## Ca2RuTaO6 (P4/mmm)
PBEsol results
atomic volume: 12.2 Å^3/atom

## ZrSnS4 (P-4m2, No. 115)
PET-MAD-S 1.6 (machine-learned potential) results
atomic volume: 22.0 Å^3/atom

## TiMoIr3Co3 (P-4m2, No. 115)
LAK results
atomic volume: 13.3 Å^3/atom

## SrZnTe2 (P3m1, No. 156), at p = 0.5 GPa
PBE results
atomic volume: 38.9 Å^3/atom